First-principles data

formula	space group	case	theory	electronic density of states near the Fermi level (within about 0.4 eV) [states/eV per atom]
CuPd₂Sn	P4/mmm	neutral vacant Pd site (VPd) (next to 4 Cu, 4 Pd and 4 Sn), supercell size: 32 atoms	PBEsol	0.464